Calculated properties

When monoclinic Pd8SbP2 (#12) is calculated with PET-OMAD-S (machine-learned potential), the K_0 is 166 GPa. When RbMgP (P4/nmm) is calculated with HSE06 hybrid DFT, the cell volume per atom is 26.8 Å^3/atom.